First-principles data

r2SCAN gives Rh₂CrGa (I4/mmm) an average volume per atom of 13.6 Å³ per atom.
r2SCAN+rVV10 gives Hg₄Te₃S (R3m) (remark: metallic, and in good metals electrons carry most of the heat) a ratio of bulk modulus to shear modulus of 3.74, a longitudinal sound velocity of 2.82 km s⁻¹, a shear wave velocity of 1.25 km s⁻¹, a mean sound velocity v_m of 1.41 km s⁻¹, a Debye temperature θ_D of 132 K and a κ_L,min of 0.29 W m⁻¹ K⁻¹.
HSE06 predicts that TlIBr₂ (R3̄m) has a calculated bandgap energy of 2.27 eV.
r2SCAN gives AgZn (Cm) a reflectance at 450 nm of 69 %, a reflectance at 550 nm of 71 %, a reflectance at 633 nm of 74 % and a reflectance at 650 nm of 76 %.
r2SCAN gives KNaLiPS₄ (I4̄) a slope of E_g versus pressure of -30.7 meV/GPa, a calculated band gap volume deformation potential of 0.85 eV, a calculated volume deformation potential of the minimum direct band gap of 0.85 eV and a bulk modulus B of 27.7 GPa.
r2SCAN gives LaWO₄F (C2/m) a hole effective mass at 15° from [101] of 13 m₀ and a hole effective mass at 4° from [101̄] of 18 m₀.
r2SCAN gives HfTiCo₂Sb₂ (Pm) an elastic stiffness C46 of -0.2 GPa.
r2SCAN gives Y₆NiPd₂ (P2₁/c) a Ni magnetic moment of 0.03 μB.